Task: estimate the HSE06@PBE result for a sheet of Mg4I5Br3.
Answer: calculated electronic band gap 4.70 eV

Task: estimate the r²SCAN result for LaAlO3 (LAO) in Imma, no. 74 ((001) biaxial strain, ε = +2.4%) (remark: doubtful).
Answer: m_h* (harmonic average over directions) 1.655 m_0

Q: What does PBEsol give for ordered Sr0.5Ca0.5TiO3 in I-42m, no. 121 (+1.5% shear deformation between [100] and [001])?
A: The nearest-neighbor distance averaged over all atoms is 2.020 angstrom, the minimum first-shell distance around Ca is 2.424 angstrom and the longest center-to-vertex distance in the Ca coordination polyhedron is 2.968 angstrom.

Task: estimate the PBE result for Be3AlPBi2 in P-6m2, no. 187 (4 GPa).
Answer: volume 18.9 A^3/atom